Calculated properties

According to GGA-PBE, ordered Hf0.5Ti0.5S2 (space group Cmmm) (+1.5% biaxial strain in the (001) plane) has an energy relative to the unstrained cell of 3.735 meV/atom and a mean in-plane stress, positive in tension of 2.028 GPa.

Measurements on BiCuSe2 (phase not stated) find a formation enthalpy of -105.9 kJ/mol (298 K, EMF). At the PET-OMat-S (machine-learned potential) level, BiCuSe2 (space group P3m1) (remark: doubtful: it includes the strain energy of another functional's geometry) shows a formation energy of -0.1 eV per atom.

In the lab, NiO (Fm-3m) shows a = 4.18 Å (NaCl type, phase in directionally solidified NiO-Gd2O3 eutectic, X-ray diffraction) and a density of 6.81 g/cm³. At the GGA-PBE level, NiO (space group Fm-3m) (remark: not the ground state) shows a lattice constant a of 4.214 Å, a density of 6.631 g/cm³, a mean distance to the nearest neighbour of 2.107 Å, a shortest distance from Ni to its first shell of neighbours of 2.107 Å and a longest distance from Ni to its first shell of neighbours of 2.107 Å.

At the r²SCAN level, Pd3Ca2Ge (space group R-3m) shows a density of states within about 0.2 eV of the Fermi level of 0.284 states/eV per atom.

At the SevenNet-0 (machine-learned potential) level, Al2YLaO6 (space group Imm2) (remark: without LO-TO splitting) shows a highest zone-center phonon frequency of 725 cm⁻¹.

At the AM05 level, ZnSiO3 (space group C2/m) (-0.75% uniaxial strain along [010]) (remark: doubtful) shows a hole mass (harmonic mean over directions) of 1.206 m_e.

According to PET-OMAD-S (machine-learned potential), WTaC2 (space group P4/mmm) (+0.75% biaxial strain in the (001) plane) has an energy relative to the unstrained cell of 2.692 meV/atom and a mean in-plane stress, positive in tension of 5.343 GPa.

According to RPBE, spinel Al2CdO4 (space group Fd-3m) has a volume of 11 Å³ per atom.

According to GGA-PBEsol, Zn2Hg3MgS6 (space group P3m1) (remark: doubtful: it includes the strain energy of another functional's geometry) has a formation energy of -0.6 eV per atom.

At the SevenNet-l3i5 (machine-learned potential) level, WTa3Si2 (space group C2) (+3.6% shear strain between [001] and [010]) shows an energy relative to the unstrained cell of 5.793 meV/atom and a shear stress of 3.254 GPa.

At the PET-OMat-S (machine-learned potential) level, Co3PdNi3 (space group R3) shows a shear modulus (Hill average) of 82.85 GPa, a Young's modulus (Hill average) of 214.3 GPa, an elastic constant C11 of 314.5 GPa, an elastic constant C12 of 120.4 GPa, an elastic constant C13 of 87.91 GPa and an elastic constant C33 of 333.3 GPa.

At the LDA level, tetragonal BiOBr (+1.5% uniaxial strain along [100], other dimensions held) (remark: doubtful) shows a hole mass (harmonic mean over directions) of 1.125 m_e.